Simulation summary

Compound  Symmetry  Case  Theory  Strain energy per atom [meV/atom]  avg. in-plane stress (+ = tension) [GPa]
SnGe₉Si₂  No. 156  (0001) plane strained biaxially by +2.4%  PBEsol  12.13  3.397
HfSiC2  P3m1  +3% biaxial strain in the (0001) plane  PET-MAD-S 1.6 (machine-learned potential)  25.79  9.820